Calculated properties

Q: What does r2SCAN give for the barium-silicon pair (Ba_Hf–Si_Hf) in monoclinic HfO2 (charge state -2) (remark: such values missed their lab check)?
A: The initial-state O 1s binding-energy shift from the perfect crystal (one atom 1.1 Å from the defect's centre) is -0.95 eV, the initial-state O 1s binding-energy shift from the perfect crystal (one atom 1.9 Å from the defect's centre) is -0.05 eV, the initial-state O 1s binding-energy shift from the perfect crystal (one atom 2.2 Å from the defect's centre) is 0.17 eV, the initial-state O 1s binding-energy shift from the perfect crystal (one atom 2.7 Å from the defect's centre) is -0.71 eV, the initial-state O 1s binding-energy shift from the perfect crystal (one atom 3.2 Å from the defect's centre, the lower in value of 2 sorts there) is -0.65 eV and the initial-state O 1s binding-energy shift from the perfect crystal (one atom 3.2 Å from the defect's centre, the higher in value of 2 sorts there) is -0.24 eV.